| formula | case | theory | remark | O 1s core-level binding energy (CLBE, Fermi-level reference, aligned to one measured peak) [eV] |
|---|---|---|---|---|
| bare (111)-oriented platinum surface | O atom (in CO; bonded to C) of the adsorbed product of the step CoCp(CO)2 → Co(C5H5)(CO)* + CO*, 0.94 nm⁻² coverage | PBEsol ΔSCF on r²SCAN+rVV10 geometries | its lab check passed, but had no case like this; not fully relaxed in its magnetic state; the product may have lower forms | 531.11 |